With r2SCAN+rVV10, we obtain for one CH4 molecule in organosilicate glass (SiCOH) with one methyl group to three Si (modelled as Si30C10O55H30) (at one cell's bottleneck, centred 1.27 Å from the nearest atom of the undisturbed glass, closest contact H to H 2.01 Å, at the transition state) (remark: the glass is a bond-switching model) an overall charge on the molecule by Bader partitioning of 0.00 e, a bond length (maximum over the molecule's bonds) of 1.090 Å, a largest atomic displacement u_max (glass atoms only) of 2.36 Å and a glass-network distortion energy ΔE_dist of 0.54 eV.

With harmonic transition-state theory on r2SCAN+rVV10//rev-vdW-DF2, we obtain for scission of AlCl₃* into AlCl₂* and Cl* on γ-TiAl(110) terminated by Al (remark: the same calculation in rev-vdW-DF2 missed its lab check on barriers; the slab's lower magnetic state isn't used) a log10 of the forward rate constant in s⁻¹ at 200 °C of 9.9, a log10 of the forward rate constant in s⁻¹ at 300 °C of 10.4, a log10 of the forward rate constant in s⁻¹ at 400 °C of 10.8, a log10 of the backward rate constant in site⁻¹ s⁻¹ at 300 °C and unit coverages of 11.7 and a log10 of the reactive sticking coefficient at 300 °C of 0.0.

With DFT-HSE06, we obtain for V_O with 2 added F near the a-HfO₂/a-InGaZn₄O₇ interface (1.8 Å into the amorphous InGaZn4O7 from interface 1) (remark: one site in one model; a lower structure may be missing; not checked against measurements) a reaction energy of passivation with F₂ as the atomic reservoir, EF at midgap of amorphous InGaZn₄O₇ (negative if exothermic) of -3.76 eV and a passivation reaction energy using 2 HF as the source and giving off H₂ (negative for exothermic), with EF at mid-gap of amorphous InGaZn₄O₇ of 2.04 eV.

Calculations on a Zn atom (bonded to 4 O; to 5 O without the defect; 2.18 Å from the defect) at an O vacancy holding two H (charge 0; as two H on metals; the missing O was bonded to 2 In and 1 Zn; nearest metals In at 2.1 Å, In at 2.1 Å, Zn at 2.2 Å, In at 3.2 Å and Zn at 3.2 Å) in amorphous In-Ga-Zn oxide (In:Ga:Zn = 5:1:3) with DFT-r2SCAN (remark: not checked against measurements; a learned potential made the glass; with the core hole its sign may differ) yield an initial-state Zn 1s core-level binding energy shift relative to the Zn average in the defect-free film of 0.21 eV and a change in the atom's initial-state Zn 1s binding energy on introducing the defect of 0.40 eV.

With HISS, we obtain for H_i near the interfaces of Hf₀.₅Zr₀.₅O₂ with a SiO₂ interlayer on Si(001) (1.4 Å into the amorphous Hf0.5Zr0.5O2 from interface 3, the second interface of SiO2 with Hf0.5Zr0.5O2, bonded to 1 O at charge +1, bonded to 2 Hf + 1 Zr at charge -1) (remark: one site in one model; includes a wider rearrangement of the stack; its depth differs with its charge; the same calculation in HSE06 missed its lab check) a thermodynamic transition level ε(+1/-1) relative to the Si valence band maximum of 0.76 eV.

Calculations on the F-terminated α-cristobalite SiO₂(101) surface (4.9 F/nm²) after replacement of 0.6 O atoms per nm² with 2 F each (1.63 nm² cell) with r2SCAN+rVV10 yield a mean net atomic charge (Bader) before modification, surface Si that gains 1 added F neighbours of 3.37 e, a final-state mean Bader charge of surface silicon bonded to 1 added F of 3.38 e, an initial mean bond distance to back-bonded O neighbours, intact bonds, for surface Si that takes up 1 added F of 1.612 Å and a final mean length of surviving Si–O back bonds at surface Si coordinated by 1 added F of 1.604 Å.

Calculations on a Ge dangling bond (backed by two Ge and one O) with P in place of the Ge near the interface of HfO2 on Ge(001) (0.3 Å into the Ge from interface 2, the lower (001) face of Ge against HfO2) with DFT-r2SCAN (remark: one site in one model; a metastable level in HSE06; includes a wider rearrangement of the stack; the same calculation in HSE06 missed its lab check) yield a thermodynamic transition level ε(-1/-2) relative to the Ge valence band maximum of 0.26 eV.

With r2SCAN-D4//ωB97X-D3(BJ), we obtain for gaseous LaCl2(SH) (name: dichloro(sulfanyl)lanthanum) (remark: not checked against measurements) a vertical ionisation energy (VIE) of 9.55 eV, an ionization energy (adiabatic) of 8.74 eV, an EA (vertical) of 1.33 eV, an AEA of 1.43 eV and an anion vertical detachment energy of 1.50 eV.

Calculations on SiClF₃_ads → SiF₃_ads + Cl_ads on silicon-terminated Mo₃Si(110) with rev-vdW-DF2 yield a breaking Si-Cl bond distance at the TS of 2.14 Å, a magnitude of the imaginary frequency at the transition state in the rigid-slab approximation of 76 cm^-1, a transition-state net Bader charge of the adsorbate of -0.31 e and a ZPE difference between transition state and initial state of -0.03 eV.

Calculations on the reaction SiCl(NH₂)(g) + e⁻ → Si(NH₂)⁺(g) + Cl(g) + 2e⁻ with CCSD(T)//ωB97X-D3(BJ) (remark: not checked against measurements) yield a thermodynamic threshold energy at 0 K of 11.30 eV.

Calculations on SiCl₃OC(CH₃)(CHC(CH₃)(O)) adsorbed on the silicon-terminated (011) surface of PtSi (indexed with b < a < c) with rev-vdW-DF2 (remark: a lower, chelated state may have been missed) yield a nearest-neighbour O_ads–Si_surf distance of 1.67 Å, a nearest-neighbour C_ads–Si_surf distance of 1.96 Å, a longest C–C bond in the adsorbed species of 1.52 Å, a longest intra-adsorbate C-O bond length of 1.45 Å, a r(O–Si) within the adsorbate of 1.62 Å and a longest intra-adsorbate Si-Cl bond length of 2.05 Å.

With DD-PBE0 on r2SCAN geometries, we obtain for an added Tl atom in a-InGaZnO₄ (charge +1, mean over cells) (remark: not checked against measurements; a learned potential made the glass; charge or spin leaves the guest in some cells; an electronic state is unsure; a lower path may be missing) a diffusion barrier for 10 Å of travel starting at the global-minimum site of 2.55 eV.

With DFT (LDA), we obtain for B4 AlN with 4.17% As occupancy of the anion site (stress-free, Al48N46As2 cell) a longitudinal wave velocity along the c axis at constant electric displacement of 10.68 km s⁻¹.

With RPBE-D3//r2SCAN+rVV10, we obtain for TiBr₄ on clean α-Al₂O₃(0001) (coverage 0.73 per nm², intact) (remark: not checked against measurements; partly dissociated, with a bond stretched by over 18%) an adsorption energy E_ads (negative = exothermic) of -3.03 eV.

With RPBE//rev-vdW-DF2, we obtain for the splitting of surface-bound CH₂CH into surface-bound C₂H₂ and one hydrogen adatom on the nickel/silicon-terminated (010) face of NiSi (b the shortest axis, c the longest) an energy barrier for the surface reaction from the adsorbed initial state of 0.79 eV.

Calculations on the reaction Al(N(CH3)2)(EtCp)* → Al(EtCp)* + N(CH3)2* on Al-terminated RuAl(100) with harmonic transition-state theory on RPBE//rev-vdW-DF2 yield a log10 of the forward rate constant in s⁻¹ at 200 °C of 7.4, a log10 of the forward rate constant in s⁻¹ at 300 °C of 8.5, a log10 of the forward rate constant in s⁻¹ at 400 °C of 9.3 and a log10 of the backward rate constant in site⁻¹ s⁻¹ at 300 °C and unit coverages of 13.1.

With r2SCAN+rVV10, we obtain for an inhibitor layer of diethyl sulfide (bound by Et2S → Et2S*) on amorphous HfO₂ film surface with an areal OH density of 6.7/nm² (1.19 nm² cell, 0.8 molecules per nm²) (remark: one patch of a glass that a learned potential made; this layer may not form) a mean d(S-Hf) of the bonds to the surface of 2.89 Å, an average total Bader charge of the largest chemisorbed fragment of a molecule of 0.05 e and a shift in the slab cell's dipole moment on inhibitor coverage, relative to the uninhibited surface (positive end towards vacuum counted as positive) of 0.20 e Å.

With LAK on r2SCAN geometries, we obtain for a Ga atom (bonded to 5 O; 3.92 Å from the defect) at interstitial H (charge -1; as H on metal; nearest metals Ga at 1.6 Å, Ga at 2.0 Å, Ga at 2.4 Å, In at 3.1 Å and Ga at 3.2 Å) in amorphous In-Ga oxide (In:Ga = 1:5) (remark: such values missed their lab check; a learned potential made the glass; usually not the lowest form at this charge) a nuclear quadrupole coupling constant C_Q of ⁷¹Ga of -24.0 MHz.

With PBEsol ΔSCF on r2SCAN+rVV10 geometries, we obtain for a C atom (bonded to N and 3 C; one of 2 alike) of gaseous bis(tert-butylimido)bis(dimethylamido)molybdenum (Mo(NtBu)2(NMe2)2) (isolated molecule) (remark: its lab check passed, but lacked some of these elements) a C 1s CEBE (vs. vacuum, calibrated to one measured line) of 291.11 eV and a C 1s binding energy shift relative to C bonded to 4 H in gas-phase CH₄ of 0.27 eV.

Calculations on H adatom on Mo(110) precovered with 9.1 O atoms per nm² (1.75 nm² cell) with optB88-vdW//rev-vdW-DF2 (remark: the same calculation in rev-vdW-DF2 missed its lab check on clean surfaces; the clean surface's cell may differ in width) yield a weakening of adsorption relative to the clean surface (positive if weaker) of 0.17 eV.

Calculations on an O atom (bonded to 1 In and 2 Zn; 3.77 Å from the defect) at an O vacancy (charge 0; the missing O was bonded to 2 In and 2 Zn; nearest metals Zn at 1.5 Å, In at 1.9 Å, In at 2.4 Å, Zn at 2.6 Å and Zn at 3.0 Å) in amorphous In-Zn oxide (In:Zn = 1:3) with LAK on r2SCAN geometries (remark: such values missed their lab check; a learned potential made the glass; it may ionize in a larger cell; includes a lasting rearrangement of the glass) yield a ¹⁷O quadrupolar coupling constant C_Q of 3.40 MHz.

Calculations on layer of Br adatoms on the Si-terminated (101̄2) surface of NbSi₂ (1.53 nm² cell) with rev-vdW-DF2 yield a work function at an adsorbate density of 5.2 nm⁻² of 4.96 eV and a mean Bader charge per adsorbate at 5.2 per nm² of -0.58 e.

With r2SCAN+rVV10, we obtain for initially bare amorphous InGaZnO4, after adsorbing 12.0 HBr per nm² (1.16 nm² cell) (remark: a rebuilt layer, which a real surface needn't reach; one patch of a glass that a learned potential made) a change in the vacuum level from the unmodified surface, with potentials aligned deep in the slab of 1.27 eV.

Calculations on the Mo-doped Σ3 (111)[11̄0] coherent twin grain boundary of fcc Cu (1.51 solute atoms per nm²) with DFT-r2SCAN (remark: this method missed its lab check; the solute's site lies off the boundary plane) yield a segregation energy at the most stable site, relative to the most stable site in bulk Cu (negative = bound) of -0.02 eV.